DFT results

compound, system, functional, remark, intrinsic-atomic-orbital (IAO) charge of C (ground state) [e]
SiO2 layer on the 4H-SiC(1-100) surface, added C atom (bonded to 1 O at 1.11 Å and 1 Si at 2.00 Å with an angle of 175°; 5.2 Å into the amorphous SiO2 from the interface) at interstitial C (charge +2; 5.2 Å into the amorphous SiO2 from the interface) in a stack, hybrid DFT (HSE06), one small model of the interface; atoms move off their sites, 0.37